DFT results

F-terminated Si(111) (one F per surface Si atom), etch step (*Si)3SiF + NH3(g) → (*Si)3Si(NH2) + HF(g) (NH3 replacing F), 1.15 nm² surface cell by rev-vdW-DF2//r2SCAN+rVV10 (remark: not checked against measurements) -> adsorption energy before reaction (negative if bound) -0.40 eV, reaction energy (from the separated reactants to the separated products) 0.46 eV, reaction energy (from the separated reactants to the adsorbed products, before desorption) 0.12 eV, desorption energy of the gaseous product 0.34 eV
SiO2(101) (α-cristobalite) with a trimethylsilyl (TMS) coverage of 2.4 nm⁻², bound through O, and an OH coverage of 2.4 nm⁻², etch step (*O)Si(CH3)3 + COF2(g) → (*O)SiF(CH3)2 + CH3(COF)(g) (COF2 replacing CH3), 1.63 nm² surface cell by ωB97M-V//r2SCAN+rVV10 (remark: not checked against measurements) -> adsorption energy before reaction (negative if bound) -0.34 eV, reaction energy (from the separated reactants to the separated products) -1.92 eV, reaction energy (from the separated reactants to the separated products, at the best site found) -2.19 eV, reaction energy (from the separated reactants to the adsorbed products, before desorption) -2.55 eV
H-passivated Si(001)-(2×1), reaction GaCl3(g) + H* → GaCl2* + HCl(g) (exchange with a surface group; the two bonds swap partners) at a surface Ge atom next to Ge, 2.36 nm² surface cell by ωB97M-V//r2SCAN+rVV10 with a CCSD(T) cluster correction (remark: not checked against measurements) -> adsorption energy before reaction (negative if bound) -0.68 eV, reaction energy (from the separated reactants to the separated products) -0.02 eV, reaction energy (from the separated reactants to the adsorbed products, before desorption) -0.35 eV, desorption energy of the gaseous product 0.33 eV
clean Ge(001)-2×1, reaction GeH4(g) → GeH3* + H* (dissociative adsorption) at the two atoms of one dimer (bare Ge and bare Ge), 2.56 nm² cell by rev-vdW-DF2//r2SCAN+rVV10 (remark: not checked against measurements) -> adsorption energy before reaction (negative if bound) -0.31 eV, reaction energy (from the separated reactants to the product) -1.27 eV
4H-SiC(0001) with single-bilayer steps and hydrogen passivation everywhere but the reaction site, reaction H(g) + F* → HF(g) (abstraction by a radical) at a surface C atom at a step's edge, C-H at a neighbouring site, 2.62 nm² periodic surface cell by rev-vdW-DF2//r2SCAN+rVV10 (remark: not checked against measurements) -> adsorption energy before reaction (negative if bound) -0.07 eV, reaction energy (from the separated reactants to the separated products) -1.80 eV, reaction energy (from the separated reactants to the adsorbed products, before desorption) -1.97 eV, desorption energy of the gaseous product 0.18 eV